Formula  Symmetry  Functional  Remark  Result
Ga2 Ge2 Te7  C2/m  r2SCAN-L  doubtful: it includes the strain energy of another functional's geometry  formation energy 0.0 eV per atom
Ge6 Mo1 Ti2  C222  DFT (r2SCAN)  -  volume 15 Å³ per atom